Simulation summary

According to r2SCAN, YLiGa (P63/mmc) (at 4 GPa) has a crystallographic density D_x of 4.617 g/cc, a nearest-neighbor distance averaged over all atoms of 2.753 Å and a mean Li-site bond distance (CN = 3) of 2.578 Å. At the r2SCAN level, Ga6AlN7 (R3m) shows a crystallographic density D_x of 5.735 g/cc, a nearest-neighbor distance averaged over all atoms of 1.933 Å, a unit-cell edge length a of 3.168 Å, a cell length c of 54.32 Å and a mean N-site bond distance (CN = 4) of 1.940 Å. According to r2SCAN, rocksalt barium monotelluride ((001) plane strained biaxially by -0.75%) has a crystallographic density D_x of 5.062 g/cc, a nearest-neighbor distance averaged over all atoms of 3.504 Å, a smallest first-neighbour distance of barium of 3.504 Å, a longest Ba bond length in the first coordination shell of 3.538 Å and an out-of-plane strain ε_⊥ for the (001) orientation of 0.201 %. In the lab, unstrained BaTe (Fm-3m) shows a density of 5.13 g/cm³ (298 K). According to r2SCAN, ordered Zn0.5Cd0.5Se (P3m1) (SL with (m, n) = (4, 4)) has a crystallographic density D_x of 5.418 g/cc, a nearest-neighbor distance averaged over all atoms of 2.529 Å, a unit-cell edge length a of 4.152 Å, a cell length c of 27.57 Å, a mean interatomic distance between cadmium and its 4 nearest neighbouring atoms of 2.620 Å and a mean interatomic distance between zinc and its 4 nearest neighbouring atoms of 2.499 Å. At the r2SCAN level, Li4Pd4Ge (I4/mmm) shows a crystallographic density D_x of 7.080 g/cc, a nearest-neighbor distance averaged over all atoms of 2.514 Å, a unit-cell edge length a of 7.760 Å, a cell length c of 4.098 Å and a mean Li-site bond distance (CN = 12) of 2.678 Å. At the r2SCAN level, NbPdSi (P63/mmc) shows a crystallographic density D_x of 8.283 g/cc, a nearest-neighbor distance averaged over all atoms of 2.592 Å, a unit-cell edge length a of 4.261 Å, a cell length c of 5.799 Å and a mean Si-site bond distance (CN = 11) of 2.756 Å. At the r2SCAN level, Au4PdSn3 (Pmm2) shows a crystallographic density D_x of 11.98 g/cc and a mean Pd-site bond distance (CN = 6) of 2.783 Å. According to r2SCAN, Cd4Be2STe5 (P3m1) has a crystallographic density D_x of 5.329 g/cc, a nearest-neighbor distance averaged over all atoms of 2.614 Å, a unit-cell edge length a of 4.338 Å, a cell length c of 21.75 Å and a mean Be-site bond distance (CN = 4) of 2.539 Å. According to r2SCAN, LaHfPd2 (P4/mmm) has a crystallographic density D_x of 10.39 g/cc. According to PBEsol, Ag4SrPbO4 (C2) has a crystallographic density D_x of 7.542 g/cc, a nearest-neighbor distance averaged over all atoms of 2.109 Å, a unit-cell edge length a of 8.685 Å, a unit-cell parameter b of 8.510 Å, a cell length c of 6.217 Å and a conventional unit cell angle β of 130.8 degrees. According to HSE06, CrGaNbVO8 (Cm) has a crystallographic density D_x of 4.511 g/cc, a nearest-neighbor distance averaged over all atoms of 1.787 Å, a unit-cell edge length a of 8.429 Å, a unit-cell parameter b of 5.661 Å, a cell length c of 6.073 Å and a conventional unit cell angle β of 90.19 degrees. At the r2SCAN level, SrPt3Sn2 (P6/mmm) shows a crystallographic density D_x of 11.83 g/cc, a nearest-neighbor distance averaged over all atoms of 2.828 Å, a unit-cell edge length a of 5.928 Å, a cell length c of 4.199 Å and a mean Sn-site bond distance (CN = 6) of 2.708 Å. According to PBEsol, BaLa (P-3m1) has a crystallographic density D_x of 5.246 g/cc, a nearest-neighbor distance averaged over all atoms of 3.765 Å, a unit-cell edge length a of 3.962 Å, a cell length c of 12.87 Å and a mean La-site bond distance (CN = 12) of 3.863 Å. According to r2SCAN, MnRu3Sn8 (P422) has a crystallographic density D_x of 9.023 g/cc, a nearest-neighbor distance averaged over all atoms of 2.763 Å, a unit-cell edge length a of 6.515 Å, a cell length c of 5.670 Å, a mean interatomic distance between manganese and its 10 nearest neighbouring atoms of 2.893 Å and a mean interatomic distance between ruthenium and its 10 nearest neighbouring atoms of 2.806 Å. At the r2SCAN level, BaSrSi (Pnma) shows a crystallographic density D_x of 3.873 g/cc, a nearest-neighbor distance averaged over all atoms of 3.284 Å, a unit-cell edge length a of 8.596 Å, a unit-cell parameter b of 5.251 Å, a cell length c of 9.612 Å and a mean Sr-site bond distance (CN = 4) of 3.244 Å. According to r2SCAN, HfNbN2 (P-3m1) (2 + 2 superlattice) has a crystallographic density D_x of 11.18 g/cc, a nearest-neighbor distance averaged over all atoms of 2.221 Å, a unit-cell edge length a of 3.056 Å, a cell length c of 11.00 Å, a mean interatomic distance between niobium and its 6 nearest neighbouring atoms of 2.230 Å and a mean interatomic distance between hafnium and its 6 nearest neighbouring atoms of 2.244 Å. According to r2SCAN, NbVC (Cmmm) has a crystallographic density D_x of 6.833 g/cc, a nearest-neighbor distance averaged over all atoms of 2.065 Å, a unit-cell edge length a of 6.669 Å, a unit-cell parameter b of 7.385 Å, a cell length c of 3.076 Å and a mean Nb-site bond distance (CN = 3) of 2.168 Å. According to r2SCAN, MnWB4 (Immm) has a crystallographic density D_x of 9.127 g/cc, a nearest-neighbor distance averaged over all atoms of 1.954 Å, a mean interatomic distance between manganese and its 12 nearest neighbouring atoms of 2.376 Å and a mean interatomic distance between tungsten and its 12 nearest neighbouring atoms of 2.386 Å. At the r2SCAN level, Hf2CS (R3m) shows a crystallographic density D_x of 11.21 g/cc, a nearest-neighbor distance averaged over all atoms of 2.372 Å, a unit-cell edge length a of 3.360 Å, a cell length c of 18.22 Å and a shortest Hf nearest-neighbor distance of 2.248 Å. At the HSE06 level, CsAgHgSe2 (I-4m2) shows a crystallographic density D_x of 6.668 g/cc, a nearest-neighbor distance averaged over all atoms of 2.971 Å, a unit-cell edge length a of 4.470 Å, a cell length c of 14.94 Å and a mean Ag-site bond distance (CN = 4) of 2.764 Å. According to r2SCAN, pyrite-type magnesium dioxide ((001) plane strained biaxially by -1.5%) has a crystallographic density D_x of 3.381 g/cc, a nearest-neighbor distance averaged over all atoms of 1.673 Å, a smallest first-neighbour distance of magnesium of 2.051 Å, a longest Mg bond length in the first coordination shell of 2.085 Å and an out-of-plane strain ε_⊥ for the (001) orientation of 0.922 %. Measurements on unstrained MgO2 (Pa-3) find a density of 3.3 g/cm³. At the r2SCAN level, Sr2MnMgO2Se2 (Cm) shows a crystallographic density D_x of 4.288 g/cc, a nearest-neighbor distance averaged over all atoms of 2.206 Å, a unit-cell edge length a of 7.047 Å, a unit-cell parameter b of 4.072 Å, a cell length c of 11.99 Å and a conventional unit cell angle β of 90.08 degrees. According to r2SCAN, Hg3WN4 (I-42m) has a crystallographic density D_x of 10.80 g/cc, a nearest-neighbor distance averaged over all atoms of 2.043 Å, a unit-cell edge length a of 5.093 Å, a cell length c of 9.981 Å and a mean Hg-site bond distance (CN = 4) of 2.312 Å. According to r2SCAN, Y6Si3TeS2 (C2/m) has a crystallographic density D_x of 4.572 g/cc, a nearest-neighbor distance averaged over all atoms of 2.841 Å, a unit-cell edge length a of 12.93 Å, a unit-cell parameter b of 5.839 Å, a cell length c of 8.201 Å and a conventional unit cell angle β of 108.2 degrees. According to r2SCAN, NbNi (P4/nmm) has a crystallographic density D_x of 8.750 g/cc, a nearest-neighbor distance averaged over all atoms of 2.578 Å, a unit-cell edge length a of 3.159 Å, a cell length c of 5.766 Å and a mean Nb-site bond distance (CN = 14) of 2.880 Å. At the r2SCAN level, CsSrP (R-3m) shows a crystallographic density D_x of 3.440 g/cc, a nearest-neighbor distance averaged over all atoms of 3.197 Å, a unit-cell edge length a of 5.758 Å, a cell length c of 25.38 Å and a mean Cs-site bond distance (CN = 6) of 3.492 Å. According to HSE06, K3RbSnGeAs4 (P1) has a crystallographic density D_x of 3.439 g/cc, a nearest-neighbor distance averaged over all atoms of 2.876 Å, a unit-cell edge length a of 6.812 Å, a unit-cell parameter b of 7.242 Å, a cell length c of 8.391 Å and a mean interatomic distance between germanium and its 4 nearest neighbouring atoms of 2.472 Å. According to r2SCAN, YGaN2 (P2/m) has a crystallographic density D_x of 6.357 g/cc, a nearest-neighbor distance averaged over all atoms of 2.201 Å, a unit-cell edge length a of 5.629 Å, a unit-cell parameter b of 3.251 Å, a cell length c of 7.995 Å and a conventional unit cell angle β of 91.71 degrees. At the r2SCAN level, ZnTe (I4/m) shows a crystallographic density D_x of 4.718 g/cc, a nearest-neighbor distance averaged over all atoms of 2.609 Å, a unit-cell edge length a of 11.23 Å, a cell length c of 4.306 Å and a mean Te-site bond distance (CN = 4) of 2.667 Å. In experiments on ZnTe (cubic, F-43m), the density is 5.72 g/cm³ (298 K). At the r2SCAN level, Rb2AuF5 (P4/mmm) shows a crystallographic density D_x of 4.683 g/cc, a nearest-neighbor distance averaged over all atoms of 2.252 Å, a unit-cell edge length a of 5.781 Å and a mean Au-site bond distance (CN = 6) of 2.123 Å. According to HSE06, BeHg2MgTe4 (I-4) has a crystallographic density D_x of 6.309 g/cc, a nearest-neighbor distance averaged over all atoms of 2.596 Å, a unit-cell edge length a of 6.285 Å, a cell length c of 12.59 Å and a mean Be-site bond distance (CN = 4) of 2.460 Å. At the PBEsol level, SrMnCoP2 (I-4m2) shows a crystallographic density D_x of 5.470 g/cc, a nearest-neighbor distance averaged over all atoms of 2.384 Å, a unit-cell edge length a of 3.781 Å, a cell length c of 11.19 Å and a mean Co-site bond distance (CN = 4) of 2.188 Å.